First-principles data

Sc2Pt6Al15 (Cmcm)
functional: r2SCAN
Drude plasma energy ħΩ_p: 3.49 eV
√⟨v_F²⟩: 4.94 ×10⁵ m/s
ρ·λ: 21.9 ×10⁻¹⁶ Ω m²
minimum plasma frequency: 2.43 eV
largest principal plasma frequency: 3.92 eV
ρλ product along the best axis: 17.9 ×10⁻¹⁶ Ω m²

AcCoRuO6 (P312)
functional: r2SCAN+U
N(E_F) with SOC: 0.41 per eV per atom

Tl2Se3O7 (P-1)
functional: r2SCAN
computed energy band gap: 3.71 eV

hexagonal yttrium tin antimonide (Y10Sn3Sb3) (P-62m)
functional: r2SCAN
4d orbital population per Y atom (occupied states): 2.1
yttrium 4d band centre (filled states only, Fermi level at zero): -1.87 eV
5s orbital population per Sn atom (occupied states): 1.3
tin 5s band centre (filled states only, Fermi level at zero): -7.67 eV
5p orbital population per Sn atom (occupied states): 3.2
tin 5p band centre (filled states only, Fermi level at zero): -2.23 eV